First-principles data

r2SCAN gives CoNi₂Rh₃Al₆ (Pm, no. 6) a density of 7.145 g/cm³, an average nearest-neighbor distance of 2.503 angstrom, an a-axis lattice constant of 6.593 angstrom, a unit cell dimension b of 2.928 angstrom, a c-axis length of 8.278 angstrom and a conventional unit-cell parameter β of 109.8 degrees.

SevenNet-l3i5 (machine-learned potential) gives ordered Mg₀.₅Zn₀.₅CuO₂ (Pmm2, no. 25) (Pmm2 order with 67% unlike pairs) an energy per atom referenced to the Pmm2-ordered phase with 100% unlike pairs of 24.18 meV atom⁻¹.